First-principles data

| compound | space group | system | theory | remark | result |
|---|---|---|---|---|---|
| the reaction RhCl(CO)2* → RhCl(CO)* + CO* on Rh(111) precovered with 6.0 CH3 per nm² | - | 1.01 nm² cell | harmonic transition-state theory on rev-vdW-DF2 | this method missed its lab check on clean surfaces' barriers; the barrier may be too high, as the path starts above the reactants' lowest state; the layer rearranges into a higher form than its reference, and a lower one may exist; the search may have missed a lower arrangement of the layer; any barrier to entering the layer is left out; may be too fast, as any rise to the separated fragments isn't counted | decadic logarithm of the reactive sticking coefficient at 300 °C in the absence of blocking by the layer 0.0 |
| perovskite (BaTiO3)_8 containing 2 Ba-site Na and 2 Ti-site Ta | - | unstressed Cm phase, single quasi-random configuration, pseudocubic frame with a ≤ b ≤ c | DFT-PBEsol | not checked against measurements; the cell is polar, so this may be a frozen ferroelectric's response; includes local shifts around the defects | P_ionic from formal oxidation states 19.4 μC/cm2 |
| cubic hafnium monocarbide | #225 | Ge-on-C substitution (Ge_{C}) | PBEsol on r2SCAN geometries | not checked against measurements | Ge impurity formation energy, referenced to bulk Ge and diamond 3.19 eV |
| Zn2SnO4 (P4122) with 6.25% Sb substitution for Zn (1.5×10²¹ cm⁻³) | - | periodic supercell, dopant charge state q = 0, site next to 4 O, undoped r2SCAN cell parameters, site point group 2, SOC not included | TASK on r2SCAN geometries | not checked against measurements | calculated centre of gravity of the impurity band in the band gap above the top of the valence band 1.10 eV; calculated onset of the in-gap impurity band (VBM set to zero) 0.83 eV; calculated E_max(in-gap impurity band) − Ev 1.18 eV; degree of filling of the impurity band in the forbidden gap 100 %; projection of the in-gap impurity band onto the Sb atom 28 %; contribution of the atoms neighboring Sb to the in-gap impurity band 49 % |
| a-SiO2 (4.1 OH/nm²) | - | surface O atom (bonded to Si, and to P of the adsorbate; 0.6 Å below the adsorbate-free surface's top heavy atom; one of 2 alike) beside the adsorbed product of the step O-H* + O-POCl2* → (O)2POCl* + HCl (earlier: POCl3 binds at O-H and loses Cl as HCl), θ = 0.69 nm⁻² | r2SCAN+rVV10 | one small patch, and a learned potential made the glass; the surface is metastable, as it has a lower form; the product may have lower forms | oxygen–silicon bond length 1.65 Å; distance from surface O to the bonded P atom of the adsorbate 1.56 Å |
| an extra Ni atom in borosilicate glass with four B to 15 Si | - | charge +1, mean over cells | HSE06 on r2SCAN geometries | not checked against measurements; the glass is a bond-switching model | Em (10 Å, from lowest-energy site) 0.67 eV |
| reaction Ni(CH2CHCH2)(Cp)* → Ni(CH2CHCH)(Cp)* + H* on Al/Ni-terminated NiAl(110) precovered with 5.3 CH3 per nm² | - | slab cell with a surface area of 0.94 nm² | RPBE//rev-vdW-DF2 | the reactant is unbound in this method, so this means little | Ea from the adsorbed reactant 1.68 eV |
| WSi2 | I4/mmm | interstitial F, under 1 bar each of HF and H2, if no compound forms | DFT-r2SCAN | not checked against measurements | base-10 logarithm of the solid solubility of fluorine at 100 °C in atoms per matrix atom -80.4; base-10 logarithm of the solid solubility of fluorine at 400 °C in atoms per matrix atom -46.5; base-10 logarithm of the solid solubility of fluorine at 800 °C in atoms per matrix atom -30.7 |
| orthorhombic molybdenum mononitride | #62 | solute Ir atoms, element-rich limits at μi = μi(pure element) or where a vacancy formation energy reaches zero, other compounds neglected | optB86b-vdW on r2SCAN geometries | the same calculation in r2SCAN missed its lab check; the perfect host can distort, which makes this less sure; this route is in doubt | activation energy for Mo-vacancy-mediated diffusion at equilibrium under Mo-rich conditions, referenced to the most stable site 3.56 eV; activation energy for Mo-vacancy-mediated diffusion at equilibrium under N-rich conditions, referenced to the most stable site 2.48 eV |
| β-gallium(III) oxide | - | Li–Zn complex (Li_{Ga}–Zn_{Ga}), charge 0, spin 1/2, on the Ga site with 4 O at a mean 1.84 Å and the Ga site with 4 O at a mean 1.84 Å, about C1 symmetry, nucleus: Ga with 6 O at 1.96 to 2.09 Å, 3.28 Å from the atom with the most spin | PBEsol on HSE06 geometries | the sign means little, as η is near 1 | ⁶⁹Ga quadrupolar coupling constant CQ -12.8 MHz |
| ZB gallium(III) arsenide | - | Si–vacancy complex (Si_{As}–V_{Ga}), total spin moment of 1 μB in the -1 charge state and 0 μB in the -2 charge state | HISS | one charge is never the lowest (negative U) | total mass-weighted distortion ΔQ (-1/-2) 4.00 amu^½ Å; peak atomic displacement for the -1/-2 charge-state pair 0.33 Å |
| gaseous Ti(GeH3)(NMe2)3 | - | name: tris(dimethylamido)(germyl)titanium | B2GP-PLYP-D3(BJ)//ωB97X-D3(BJ) | not checked against measurements | IE_v 7.80 eV; adiabatic ionization potential 7.19 eV; vertical EA -0.46 eV; EA_ad 0.55 eV; VDE (anion) 1.15 eV |
| amorphous GaF3 | - | ligand transfer F* + Sn(acac)2 → acac* + SnF(acac), which hands acac to a top Ga atom (originally bonded to 5 F), 1.39 nm² slab cell | r2SCAN+rVV10 | one site of one small amorphous model | bond distance of the new O–Ga bond in the final state 1.87 Å |
| organosilicate glass (SiCOH) with one methyl group to three Si (modelled as Si30C10O55H30) | - | reaction Si-CH3 + H2S → Si-SH + CH4 of one molecule with one Si-CH3 bond, at one 1.84 Å bond picked as typical, with the attacked Si bonded to 3 O and 1 C, and the leaving C to 3 H and 1 Si at angles of 107°, 113° and 114° to the bond, before the molecule comes | r2SCAN+rVV10 | the glass is a bond-switching model | Bader charge on the attacked Si atom 3.15 e; Bader charge on the leaving C atom -0.79 e |
| ZB indium(III) phosphide | - | In-on-P antisite defect (In_{P}), q = -1, S = 1/2, approximate Cs symmetry | PBEsol on HSE06 geometries | - | total spin-up minus spin-down population of the In atoms 0.59 electrons; total spin-up minus spin-down population of the P atoms 0.41 electrons |
| hexagonal zirconium | #194 | vacancy-assisted Nb migration, replacing zirconium, with a zirconium-site vacancy as its partner | optB86b-vdW on r2SCAN geometries | not checked against measurements | activation energy for migration within the (001) plane 0.61 eV; Em (3D), upper bound 0.76 eV; peak energy of the highest impurity–vacancy exchange step, measured from the most strongly bound impurity–vacancy pair 0.61 eV; impurity–vacancy binding energy (positive if attractive) 0.07 eV |
| solid In(C8H7F3NO2)3 (C8H7F3NO2 has SMILES Cc1nc(C=C([O-])C(F)(F)F)oc1C) | - | molecular crystal, space group Pbca, 8 formula units per primitive cell, hypothetical packing copied from the Al analogue | PBE0-D4//rev-vdW-DF2 | the same calculation in rev-vdW-DF2 missed its lab check on differences between like compounds | E_sub (no ZPE or thermal corrections) 146.5 kJ/mol; subl. enthalpy (298 K, ΔE_static − 2RT approximation) 141.6 kJ/mol; dispersion component (D4) of the static energy of sublimation 168.4 kJ/mol |
| the reaction SiH3CH3* → SiH2CH3* + H* on Si-terminated NiSi2(111) precovered with 1.7 PF3 per nm² | - | 1.15 nm² cell | RPBE//rev-vdW-DF2 | an adsorbed state may be short-lived | reverse activation energy relative to the separately adsorbed products 1.80 eV |
| a-LaAlO3 | - | reaction La-O + H2 → La-H + H-O of one molecule with one La-O bond, at one typical 2.5 Å bond of the attacked LaO8 unit, leaving-group O attached to 1 Al and 3 La, its other bonds at 92°, 98° and 104° to this one | transition-state theory on r2SCAN+rVV10 | not checked against measurements; a learned potential made the glass; other bonds change too; may be several orders of magnitude too high; the search is unsure in glasses with a metal; leaves out any barrier to the bond's final parting; includes a lasting rearrangement of the glass; no tunnelling or back reaction | common logarithm of the rate per bond in s⁻¹ at sorption equilibrium with 1 bar of gas at 25 °C -25.4 |
| the gas-phase ligand exchange MoH2Cl3 + AlH3 → MoH3Cl2 + AlH2Cl | - | - | PBE0-D3(BJ)//ωB97X-D3(BJ) | not checked against measurements | reaction enthalpy ΔHr (298 K) -59.8 kJ/mol |
| SiH2Cl2 on amidinate-precovered (1.3 iPr-amd nm⁻²) Si-terminated CoSi2(111) | - | 1.49 nm² cell, iPr-amd: N,N'-diisopropylacetamidinate | optB88-vdW//rev-vdW-DF2 | the same calculation in rev-vdW-DF2 missed its lab check on clean surfaces; the clean surface's cell may differ in width | change in E_ads with respect to the pristine surface (positive = less strongly bound) -0.06 eV |
| Co/Ir(110) (single adatom) | - | - | transition-state theory on r2SCAN+rVV10 with PBEsol's prefactor | this method missed its lab check on barriers; the program warned about an electronic state; the slab's magnetism may be an artefact | hopping rate per path in the second easiest direction at 25 °C 6.3e-12 s⁻¹; hopping rate per path in the second easiest direction at 100 °C 3.4e-07 s⁻¹; hopping rate per path in the second easiest direction at 250 °C 0.084 s⁻¹; hopping rate per path in the second easiest direction at 400 °C 82 s⁻¹ |
| orthorhombic nickel monosilicide | #62 | interstitial H paired with As substituting for Si, MnP prototype, 96-site supercell, pair distance 2.20 Å, 3 common host neighbours, H coordinated by 3 Ni and 1 Si | DFT-r2SCAN | not checked against measurements | binding energy (positive for attraction) -0.270 eV |
| an O vacancy holding one H in amorphous In-Ga-Sn oxide (In:Ga:Sn = 1:1:1) | - | mean over sites, Fermi level at the conduction band minimum, against ½O2 and ½H2 | DD-PBE0 | a learned potential made the glass; not checked against measurements | E_f (q = +1) 3.70 eV |